formula  symmetry  system  functional  vacuum work function [eV]
LiLaPd6B  F-43m  (1 1 0)-oriented surface  r²SCAN  3.7
Co9Ga8Sb2  P-1  (1 -3 0)-oriented surface  r²SCAN  4.5
Al3GeP2  I-4m2  (100) surface  r²SCAN  4.8
PrPdGa2  Cmcm  (1 1 2)-oriented surface  r²SCAN  3.7
ScTi4N6  Cmcm  (132) surface  r²SCAN  2.6
HfTaRu2  Fm-3m  (331) surface  r²SCAN  3.9
Sc7Ta2N11  P4/mmm  (0 0 1)-oriented surface  r²SCAN+rVV10  4.2
Li9B10C10  R-3m  (0001)-oriented surface  r²SCAN+D4  6.2
Zr5AgIn2  I4/mcm  (1 1 1)-oriented surface  r²SCAN  3.8
LiPt2Al  Fm-3m  (1 1 0)-oriented surface  r²SCAN+rVV10  4.5
Y3Ni3Ir  R-3  (14-50) surface, no spin  r²SCAN  3.5
HfTi2Mo3C6  P63/mcm  (11-22)-oriented surface  r²SCAN  4.6
Ti3Ta5Ir8Cu3Si8  Amm2  (1 0 0)-oriented surface  r²SCAN  4.5
Sc4Mg3Si2  P2/m  (10-2) surface  r²SCAN  3.1
Zr3Mo2Si3C  P63/mcm  (0001)-oriented surface  r²SCAN  3.7
Ag4Bi4O4S5  I4/mmm  (0 0 1)-oriented surface  r²SCAN+rVV10  6.5
ZrAgH  P4/nmm  (1 0 1)-oriented surface  r²SCAN  4.0
Ni2PtIrO8  Cmmm  (0 1 0)-oriented surface  r²SCAN  7.0
Ni8P  Cmmm  (0 1 0)-oriented surface  LDA  5.4
Ti2Co3Ni3  Pmmm  (1 1 2)-oriented surface  r²SCAN  4.7
NiCuSn2  P-3m1  (01-12)-oriented surface, no spin  r²SCAN  4.5
GaZr2CS2  P-3m1  (0001)-oriented surface  r²SCAN  4.3
ThCr2Si2-type LuIr2Si2  -  (1 1 6)-oriented surface  r²SCAN  4.2
Au2HfAl  Fm-3m  (110) surface  r²SCAN  4.7
Mn2AlO6  Pbcn  (1 3 1)-oriented surface  r²SCAN  6.9
HfTiN2  P63/mmc  (10-12)-oriented surface  r²SCAN  3.9
Rh9As8  Fm-3m  (111) surface  r²SCAN+rVV10  4.7
CoRh3  P63/mmc  (0001)-oriented surface  r²SCAN  4.9
Li8Sr  I4/mmm  (001) surface  r²SCAN  2.8
nickel monophosphide  Pbca  (1 1 1)-oriented surface, no spin  r²SCAN  5.1
Sc4ZrN5  I4/mmm  (1 1 2)-oriented surface  PBEsol  2.6
CsLiZn12Al2  P-62m  (0001) surface  r²SCAN+rVV10  1.8